Computed values

RbIO3 in Pmn21 by HSE (remark: doubtful: two programs disagree under PBEsol) => E_f -0.88 eV/atom
Zr4AuGaN2 in P-6m2 by HSE => calculated band gap 0.00 eV